crystal	case	theory	remark	result
amorphous In-Zn oxide (In:Zn = 1:5)	O atom (bonded to 4 Zn; 2.84 Å from the defect) at interstitial H (charge +1; as a hydroxyl; nearest metals Zn at 2.4 Å, Zn at 2.4 Å, Zn at 2.5 Å, Zn at 2.6 Å and Zn at 2.7 Å)	LAK on r2SCAN geometries	such values missed their lab check; a learned potential made the glass; includes a lasting rearrangement of the glass	¹⁷O C_Q 2.09 MHz
amorphous gallium-zinc oxide (1:2 Ga:Zn)	O atom (bonded to 2 Ga and 1 Zn; 3.13 Å from the defect) at interstitial H (charge -1; as H on metal; nearest metals Zn at 1.6 Å, Zn at 2.0 Å, Zn at 2.7 Å, Zn at 2.9 Å and Zn at 3.0 Å)	HSE06 on r2SCAN geometries	such values missed their lab check; a learned potential made the glass; usually not the lowest form at this charge; includes a lasting rearrangement of the glass	¹⁷O C_Q 5.33 MHz
amorphous indium gallium zinc oxide with an atomic ratio of In:Ga:Zn = 4:1:1	O atom (bonded to 2 In and 1 Zn; to 3 In and 2 Zn without the defect; 3.03 Å from the defect) at an O vacancy (charge +2; the missing O was bonded to 2 In and 1 Zn; nearest metals In at 2.3 Å, Zn at 2.4 Å, In at 2.6 Å, Zn at 2.9 Å and In at 3.1 Å)	HSE06 on r2SCAN geometries	such values missed their lab check; a learned potential made the glass	¹⁷O C_Q -2.98 MHz
amorphous indium gallium zinc oxide with an atomic ratio of In:Ga:Zn = 3:2:1	O atom (bonded to 3 In and 1 Zn; 3.68 Å from the defect) at interstitial H (charge +1; as a hydroxyl; nearest metals Zn at 2.3 Å, In at 2.4 Å, In at 2.6 Å, In at 2.7 Å and In at 3.5 Å)	DFT (r2SCAN)	such values missed their lab check; a learned potential made the glass	¹⁷O C_Q 2.27 MHz; quadrupolar asymmetry 0.52
amorphous In-Ga-Zn oxide (In:Ga:Zn = 1:4:1)	O atom (bonded to 2 Ga and 1 Zn; 3.82 Å from the defect) at an O vacancy holding one H (charge +1; as H on metal; the missing O was bonded to 1 In, 1 Ga and 1 Zn; nearest metals Ga at 2.1 Å, Zn at 2.1 Å, In at 2.7 Å, Ga at 2.7 Å and Zn at 3.1 Å)	LAK on r2SCAN geometries	such values missed their lab check; a learned potential made the glass	¹⁷O C_Q 5.79 MHz
amorphous indium gallium zinc oxide with an atomic ratio of In:Ga:Zn = 1:3:6	O atom (bonded to 1 In and 3 Zn at 1.90 to 2.21 Å), defect-free, quenched sample 8	HSE06 on r2SCAN geometries	such values missed their lab check; a learned potential made the glass	¹⁷O C_Q -2.80 MHz
amorphous InGaZnO4 (cooled at 270 K/ps)	O atom (bonded to 1 In, 1 Ga and 1 Zn; 2.46 Å from the defect) at an O vacancy with one H 2.3 Å away (charge -1; as H on metal; the missing O was bonded to 2 In and 2 Zn; the metals nearest to the vacant site are Zn at 1.6 Å, In at 1.8 Å, Zn at 1.9 Å, In at 2.3 Å and Ga at 3.4 Å)	DFT (r2SCAN)	such values missed their lab check; a learned potential made the glass; it may ionize in a larger cell; metals trap two of the electrons, and in HSE06 such forms are almost never as stable as charge +1; the sign means little, as η is near 1	¹⁷O C_Q 3.47 MHz; quadrupolar asymmetry 0.98
amorphous indium-gallium oxide (1:5 In:Ga)	O atom (neighbours Ga at 1.84 Å (which has 4 O), Ga at 1.98 Å (3 O), In at 2.22 Å (6 O); 3.14 Å from the defect) at an O vacancy (charge 0; the missing O was bonded to 1 In and 2 Ga; nearest metals In at 1.8 Å, Ga at 1.8 Å, Ga at 3.0 Å, Ga at 3.1 Å and Ga at 3.5 Å)	HSE06 on r2SCAN geometries	such values missed their lab check; a learned potential made the glass	¹⁷O C_Q -5.09 MHz; quadrupolar asymmetry 0.87
amorphous indium gallium zinc oxide with an atomic ratio of In:Ga:Zn = 2:3:1	O atom (neighbours Ga at 1.83 Å (which has 4 O), Ga at 1.87 Å (4 O), In at 2.20 Å (6 O); 3.54 Å from the defect) at interstitial H (charge -1; as H on metal; nearest metals Zn at 1.6 Å, Zn at 1.8 Å, In at 2.6 Å, Ga at 3.1 Å and Ga at 3.4 Å)	LAK on r2SCAN geometries	such values missed their lab check; a learned potential made the glass; usually not the lowest form at this charge; includes a lasting rearrangement of the glass	¹⁷O C_Q 3.81 MHz; quadrupolar asymmetry 0.88
amorphous indium-gallium oxide (2:1 In:Ga)	O atom (bonded to 2 In and 1 Ga at 1.87 to 2.13 Å), defect-free, quenched sample 6	DFT (r2SCAN)	such values missed their lab check; a learned potential made the glass	¹⁷O C_Q 4.90 MHz; quadrupolar asymmetry 0.26
amorphous indium gallium zinc oxide with an atomic ratio of In:Ga:Zn = 1:2:1	O atom (bonded to 1 In and 2 Ga; 2.94 Å from the defect) at interstitial H (charge +1; as a hydroxyl; nearest metals Ga at 2.3 Å, Ga at 2.6 Å, In at 2.7 Å, Ga at 2.8 Å and In at 3.0 Å)	LAK on r2SCAN geometries	such values missed their lab check; a learned potential made the glass	¹⁷O C_Q 5.50 MHz
amorphous In-Zn oxide (In:Zn = 1:2)	O atom (bonded to 1 In and 3 Zn at 2.01 to 2.17 Å), defect-free, quenched sample 6	HSE06 on r2SCAN geometries	such values missed their lab check; a learned potential made the glass	¹⁷O C_Q -1.08 MHz
amorphous indium-zinc oxide (5:1 In:Zn)	O atom (bonded to 3 In and 1 Zn; 2.25 Å from the defect) at interstitial H (charge -1; as H on metal; nearest metals In at 1.7 Å, In at 2.5 Å, In at 3.1 Å, In at 3.3 Å and In at 3.4 Å)	DFT (r2SCAN)	such values missed their lab check; a learned potential made the glass; usually not the lowest form at this charge; includes a lasting rearrangement of the glass	¹⁷O C_Q 3.80 MHz; quadrupolar asymmetry 0.77
amorphous indium gallium zinc oxide with an atomic ratio of In:Ga:Zn = 3:1:1	O atom (bonded to 2 In and 1 Ga; 3.18 Å from the defect) at an O vacancy holding one H (charge -1; as H on metal; the missing O was bonded to 2 In and 2 Zn; nearest metals Zn at 1.8 Å, Zn at 1.9 Å, In at 2.1 Å, In at 2.6 Å and Zn at 3.7 Å)	LAK on r2SCAN geometries	such values missed their lab check; a learned potential made the glass; it may ionize in a larger cell; metals trap two of the electrons, and in HSE06 such forms are almost never as stable as charge +1	¹⁷O C_Q 4.41 MHz
amorphous indium gallium zinc oxide with an atomic ratio of In:Ga:Zn = 2:1:3	O atom (bonded to 2 In, 1 Ga and 1 Zn; 3.84 Å from the defect) at interstitial H (charge -1; as H on metal; nearest metals Zn at 1.9 Å, In at 1.9 Å, Zn at 2.1 Å, Zn at 2.2 Å and In at 3.4 Å)	LAK on r2SCAN geometries	such values missed their lab check; a learned potential made the glass; usually not the lowest form at this charge; includes a lasting rearrangement of the glass	¹⁷O C_Q 1.77 MHz
amorphous gallium-zinc oxide (5:1 Ga:Zn)	O atom (bonded to 2 Ga and 1 Zn; 2.78 Å from the defect) at an O vacancy (charge 0; the missing O was bonded to 3 Ga; nearest metals Ga at 1.6 Å, Ga at 1.7 Å, Ga at 2.1 Å, Zn at 2.8 Å and Ga at 3.0 Å)	DFT (r2SCAN)	such values missed their lab check; a learned potential made the glass	¹⁷O C_Q -6.35 MHz; quadrupolar asymmetry 0.41